First-principles data

cubic ordered CdSe0.25S0.75 (No. 215)
functional: revPBE
energy of mixing from CdS and CdSe in the F-43m structure: 4.834 meV/atom